Au2In2PbSb (R3m)
functional: r2SCAN meta-GGA
cell volume per atom: 25.7 Å3/atom

Al4Te4BrClI2 (P1)
functional: r2SCAN+D3(BJ)
average electronic part of the relative permittivity: 4.343
directionally averaged long-wavelength refractive index: 2.084

Hf2In2O7 (C2/m)
functional: r2SCAN meta-GGA
computed bandgap energy: 3.22 eV

S4Se2Sn3 (P3m1)
functional: r2SCAN+rVV10
cell volume per atom: 24.2 Å3/atom

Al2GaInN5Sc (Cm)
functional: HSE06 hybrid DFT
computed Eg (direct): 3.171 eV

Cd2MgTe5Zn2 (P1)
functional: r2SCAN meta-GGA
ΔHf: -0.66 eV per atom

SnSi7 (P3m1), +1.2% biaxial strain in the (0001) plane
functional: DFT (PBEsol)
density of states N(E) averaged over approximately EF ± 0.2 eV: 0.101 states/eV per atom
strain energy Es: 3.611 meV/atom
mean biaxial stress (tension positive): 2.220 GPa

ClSbTe (P63mc)
functional: PET-OMAD-S+D3(BJ) (machine-learned potential)
average lattice thermal conductivity at 300 K: 2.210 W/m-K
in-plane (⊥ c) lattice thermal conductivity at 300 K: 2.754 W/m-K
κL along the c axis at 300 K: 1.121 W/m-K
average lattice thermal conductivity of the isotopically pure crystal at 300 K: 2.226 W/m-K